{"formula": "SiCl4 adsorbed on Si-terminated MnP-type RhSi(011) (axes b < a < c) precovered with 3.8 PF3 per nm²", "case": "surface cell area 1.58 nm²", "xc": "rev-vdW-DF2", "maximum Cl–Si bond distance in the adsorbate [Å]": 2.04}